r2SCAN on r2SCAN+rVV10 geometries predicts that a surface Hf atom (bonded to 6 O, and to O of the adsorbate; 3.0 Å below the adsorbate-free surface's top heavy atom) beside intact adsorbed H2O2 on a-HfO2 functionalized with OH at 6.7 groups/nm² (surface coverage 0.84 nm⁻²) (remark: one small patch, and a learned potential made the glass) has a Bader charge on Hf in the ground state of 2.65 e and a net Bader charge of the core-ionized hafnium atom, core-hole charge included of 2.80 e.